DFT results

Crystal & Space group & System & experimental value & Method & Remark & Result \\
\hline
ordered Ge0.75Si0.25 & P3m1, No. 156 & biaxial ε∥ = +2.4%, (0001) plane & - & AM05 & - & lowest optical phonon at the zone centre (negative if imaginary) 51.22 cm⁻¹ \\
Ge3Si11 & R3m, No. 160 & uniaxial strain ε = +0.5% along [0001] & - & LDA & - & computed band gap 0.2 eV \\
RbMnSb & P4/nmm & - & - & TASK & - & computed smallest direct gap 1.979 eV \\
WRe & Pm-3m & at 16 GPa & - & PBE & - & density of states within about 0.2 eV of the Fermi level 0.836 states/eV per atom \\
Zr3GeO8 & Cmmm & - & - & HSE06 & - & computed band gap 4.0 eV \\
ZnAg3 & P63/mmc, No. 194 & - & - & r²SCAN & - & density 9.795 g/cm³; mean distance to the nearest neighbour 2.822 Å; lattice constant a 5.689 Å; lattice constant c 4.706 Å; mean distance from the Ag site to its 12 nearest neighbours 2.859 Å \\
hexagonal tungsten mononitride & P-6m2, No. 187 & +3% (0001) biaxial strain, out-of-plane dimension fixed & - & PET-MAD-S 1.6 (machine-learned potential) & - & lowest optical phonon at the zone centre (negative if imaginary) 320.6 cm⁻¹ \\
YAlO3 & R32 & - & YAlO3 (perovskite, Pnma): formation enthalpy -1813.4 kJ/mol (298 K) & AM05 & - & energy of formation -3.1 eV per atom \\
HfZrTiN3 & P3m1, No. 156 & biaxial ε∥ = +1.5%, (0001) plane & - & vdW-DF2 & - & computed band gap 0.0 eV \\
h-boron nitride & P63/mmc, No. 194 & -4.5% (0001) biaxial strain, out-of-plane dimension fixed & - & rev-vdW-DF2 & doubtful & hole mass (harmonic mean over directions) 0.948 m_e \\
Ge2Sc2O5 & P-3m1, No. 164 & - & - & LDA & doubtful & hole mass (harmonic mean over directions) 1.744 m_e \\
Co2RuSi & Fm-3m, No. 225 & - & - & WC & - & net moment 0.9 μB per atom \\